Simulation summary

## tungsten trisulfide (WS3) (Pbcn, orthorhombic), external pressure of 1.5 GPa
TM results
hole mass (harmonic mean over directions): 1.126 m_e

## IrGa2Al6 (P-62m, hexagonal)
MACE-MPA-0 (machine-learned potential) results
remark: without LO-TO splitting
top optical phonon: 300 cm⁻¹

## Ti4CdSb (P-6m2, hexagonal)
r²SCAN results
density of states within about 0.2 eV of the Fermi level: 0.964 states/eV per atom

## AgCu4CoSn2 (Pmm2, orthorhombic), +1% biaxial strain parallel to (010)
GGA-PBEsol results
remark: doubtful
net moment: 0.07 μB per atom

## NpOs2Si2 (I4/mmm, tetragonal)
GGA-PBEsol results
net moment: 0.64 μB per atom

## Mn2CrIr2CuGa2 (P-4m2, tetragonal)
v2-sregTM results
remark: doubtful
density of states within about 0.2 eV of the Fermi level: 0.533 states/eV per atom
spin polarisation near the Fermi level: 36.01 %
largest spin moment on one atom: 3.236 μB

## SrPt2Zn3 (Cmcm)
GGA-PBEsol results
energy of formation: -0.58 eV per atom

## ICl3 (P-1), at 1 GPa
rev-vdW-DF2 results
mean electron mass: 0.50 electron masses

## CdZrSi2O7 (C2, monoclinic)
HSE results
computed smallest direct gap: 5.652 eV
hole mass (harmonic mean over directions): 1.961 m_e

## HCl3 (P2_1/m, monoclinic)
rev-vdW-DF2 results
onset of strong absorption (10 per μm): 3.010 eV
reflectance at 589 nm: 10.37 %
refractive index at 589 nm: 1.945
extinction coefficient at 589 nm: 0.087
refractive index at 193 nm: 2.191
extinction coefficient at 193 nm: 0.155

## Hf2AuNiCu2In2 (P-4m2, tetragonal)
AM05 results
density of states within about 0.2 eV of the Fermi level: 0.229 states/eV per atom

## Sn4Ge4SeSTe6 (P-1)
PBE0 results
computed smallest direct gap: 0.969 eV

## Al2CS (I-42d, tetragonal)
GGA-PBEsol results
elastic constant C33: 169.6 GPa
elastic constant C44: 94.20 GPa
Poisson's ratio (Hill average): 0.260
longitudinal speed of sound in a polycrystal: 8.765 km/s
transverse speed of sound in a polycrystal: 4.991 km/s
elastic Debye temperature: 667.0 K

## Cd3S2Se (P6_3mc, hexagonal), external pressure of 2 GPa
GGA-PBEsol results
onset of strong absorption (10 per μm): 2.665 eV
reflectance at 589 nm: 22.11 %
refractive index at 589 nm: 2.740
extinction coefficient at 589 nm: 0.290
refractive index at 193 nm: 2.417
extinction coefficient at 193 nm: 1.927

## CaFeRhP2 (F222, orthorhombic), ordered, space group F222
GGA-PBEsol results
remark: doubtful: it relaxed to a cell whose proportions differ from the given one's by over 8%
density of states within about 0.4 eV of the Fermi level: 0.528 states/eV per atom
energy relative to the I-4m2 order: -26.01 meV/atom

## Hf2Mn (C2/m, monoclinic)
PET-OMat-S (machine-learned potential) results
volume: 18.2 Å³ per atom

## C8H12S4 (P-1, triclinic), external pressure of 3 GPa
B1WC results
computed band gap: 2.50 eV

## RbLi2BrCl2 (Immm), +1.6% uniaxial strain along [010], other dimensions held
N12-SX results
remark: doubtful
hole mass (harmonic mean over directions): 1.553 m_e

## Hf2TaWNi2Si6 (Cm, monoclinic)
r²SCAN results
volume: 14.9 Å³ per atom

## HfRu3C (Pm-3m, cubic), +1.6% biaxial strain parallel to (110)
WC results
volume: 13.5 Å³ per atom

## iron antimonate (FeSbO4) (I4_1md, tetragonal)
HSE03 results
computed band gap: 2.60 eV

## Ag2As2SeS (Pc)
r2SCAN+D3(BJ) results
energy of formation: -0.02 eV per atom

## C34H16 (P21/c), -2.25% biaxial strain in the (001) plane
rVV10 results
computed band gap: 1.29 eV

## NiB2SiO6 (R-3)
HSE results
net moment: 0.20 μB per atom

## Zr2FeIn3 (P63/mmc)
LDA results
remark: not the ground state; doubtful
largest spin moment on one atom: 2.030 μB

## Ta2Ag9Ni (P4/mmm, tetragonal), cell parameters taken from Ta2Pt9Ni
HSE results
computed band gap: 0.00 eV

## MgSc3Se (Cmcm, orthorhombic)
TM results
remark: doubtful: it includes the strain energy of another functional's geometry
energy of formation: -0.59 eV per atom

## C15 uranium dialuminide
BEEF-vdW results
density of states within about 0.2 eV of the Fermi level: 1.777 states/eV per atom
spin polarisation near the Fermi level: 59.60 %
largest spin moment on one atom: 2.526 μB

## MgPtO3 (P6322)
MACE-MPA-0 (machine-learned potential) results
elastic constant C44: 28.83 GPa
Poisson's ratio (Hill average): 0.318
longitudinal speed of sound in a polycrystal: 4.961 km/s
transverse speed of sound in a polycrystal: 2.565 km/s
elastic Debye temperature: 376.6 K

## Pb6CdSe7 (I4/mmm, tetragonal)
GGA-PBEsol results
mean electron mass: 0.14 electron masses

## Mg2Al (C2/c, monoclinic)
GGA-PBEsol results
elastic Debye temperature: 320.2 K

## Rh10SnGe5 (Pm), +1.5% biaxial strain in the (001) plane
HSE results
computed band gap: 0.00 eV